Simulation summary

Calculations on Al2VS4 (space group #156) with DFT-r2SCAN yield a net magnetic moment μ of 0.00 Bohr magnetons per atom. Calculations on AgLuS2 (space group #109) with DFT-r2SCAN yield a net magnetic moment μ of 0.00 Bohr magnetons per atom. Calculations on BaTi2Se4 (space group #2) with DFT-r2SCAN yield a net magnetic moment μ of 0.29 Bohr magnetons per atom. Calculations on Mn2Th4P3N4 (space group #139) with DFT-r2SCAN yield a net magnetic moment μ of 0.00 Bohr magnetons per atom. Calculations on Sc2ZrNi4Si4 (space group Immm) with DFT-PBE yield a net magnetic moment μ of 0.00 Bohr magnetons per atom. With r2SCAN+U, we obtain for LiMnFeCl6 (space group Pnn2) a net magnetic moment μ of 0.00 Bohr magnetons per atom. With DFT-HSE06, we obtain for KFeF4 (space group #25) a net magnetic moment μ of 0.28 Bohr magnetons per atom. With r2SCAN+U, we obtain for AgFePdF6 (space group #51) a net magnetic moment μ of 0.00 Bohr magnetons per atom. With r2SCAN+rVV10, we obtain for IrTe2Cl (space group P21/c) a net magnetic moment μ of 0.00 Bohr magnetons per atom. With DFT-r2SCAN, we obtain for ScFe6Be6 (space group Immm) (remark: the magnetic order is undecided) a net magnetic moment μ of 0.85 Bohr magnetons per atom. Calculations on tetragonal GeS2 (space group #122) with r2SCAN+rVV10 yield a net magnetic moment μ of 0.00 Bohr magnetons per atom. With r2SCAN+U, we obtain for MnI2 (space group #164) a net magnetic moment μ of 0.00 Bohr magnetons per atom. Calculations on LaAgCd2Te4 (space group P3m1) with r2SCAN+rVV10 yield a net magnetic moment μ of 0.00 Bohr magnetons per atom. With r2SCAN+U, we obtain for KPdCrF6 (space group #129) (remark: the magnetic order is undecided) a net magnetic moment μ of 0.56 Bohr magnetons per atom. Calculations on K2PdH4 (space group I4/mmm) with DFT-r2SCAN yield a net magnetic moment μ of 0.00 Bohr magnetons per atom. With DFT-PBE, we obtain for V5MoSi2 (space group P-4m2) a net magnetic moment μ of 0.00 Bohr magnetons per atom.